First-principles data

| Formula | Space group | Case | Method | Remark | Result |
|---|---|---|---|---|---|
| Mo2C | P-31m | dilute In solute | r²SCAN | it replaces Mo; with a chemical potential of -0.02 eV for the replaced atom | solution energy relative to the elemental solute 2.30 eV |
| fcc gold | - | Ta at infinite dilution | r²SCAN | it replaces Au | solution energy relative to the elemental solute 0.23 eV; ΔH_sol at saturation 0.54 eV; ΔV 0.1 Å³ per solute atom; vacancy–solute binding energy at the most strongly binding neighbor site -0.15 eV |
| B82-Zr2Al | P6_3/mmc | Nb at infinite dilution | r²SCAN | it replaces Zr; with a chemical potential of -0.03 eV for the replaced atom | solution energy relative to the elemental solute 0.26 eV |
| Sc2RuAl3 | P6_3/mmc | Pt at infinite dilution | r²SCAN | it replaces Ru; with a chemical potential of -1.65 eV for the replaced atom | solution energy relative to the elemental solute -3.02 eV |
| 1T-vanadium diselenide | - | Cu at infinite dilution | r2SCAN+rVV10 | it replaces V; with a chemical potential of -2.55 eV for the replaced atom | solution energy relative to the elemental solute 0.39 eV |
| Hf2PdSb3 | P-4m2 | Al at infinite dilution | r²SCAN | it replaces Pd; with a chemical potential of -1.09 eV for the replaced atom | solution energy relative to the elemental solute -1.01 eV |
| α-titanium | P6_3/mmc | S at infinite dilution | r²SCAN | it replaces Ti | solution energy relative to the elemental solute -1.17 eV; ΔH_sol at saturation 2.51 eV; ΔV -8.9 Å³ per solute atom; vacancy–solute binding energy at the most strongly binding neighbor site 0.77 eV |
| D03 Fe3Co | - | Al at infinite dilution | r²SCAN | it replaces Co; with a chemical potential of -0.46 eV for the replaced atom | solution energy relative to the elemental solute -0.69 eV |
| Ag | Fm-3m | dilute Sr solute | r²SCAN | it replaces Ag | solution energy relative to the elemental solute 0.21 eV; ΔH_sol at saturation 1.30 eV; ΔV 18.0 Å³ per solute atom; vacancy–solute binding energy at the most strongly binding neighbor site 0.43 eV |
| Zr5Pb3S | P63/mcm | dilute In solute | r²SCAN | it replaces Pb; with a chemical potential of -1.05 eV for the replaced atom | solution energy relative to the elemental solute -1.20 eV |
| Y8CoIn3 | P6_3mc | Cu at infinite dilution | r²SCAN | it replaces Co; with a chemical potential of -0.69 eV for the replaced atom | solution energy relative to the elemental solute -0.48 eV |
| ZrPtGe | Pnma | dilute B_Ge | r²SCAN | with a chemical potential of -0.78 eV for the replaced atom | solution energy relative to the elemental solute 0.21 eV |
| Ti7NbN8 | Fm-3m | dilute O solute on N's site | r²SCAN | with a chemical potential of -2.2 eV for the replaced atom | solution energy relative to the elemental solute -3.90 eV |
| tetrapalladium sulfide (Pd4S) | P-42_1c | Mn at infinite dilution | r²SCAN | it replaces Pd; with a chemical potential of -0.01 eV for the replaced atom | solution energy relative to the elemental solute -0.93 eV |
| cubic antiperovskite manganese copper nitride | - | dilute O_N | r²SCAN | with a chemical potential of -1.2 eV for the replaced atom | solution energy relative to the elemental solute -2.44 eV |
| Y3Rh | Pnma | Mn at infinite dilution | r²SCAN | it replaces Rh; with a chemical potential of -2.08 eV for the replaced atom | solution energy relative to the elemental solute 0.32 eV |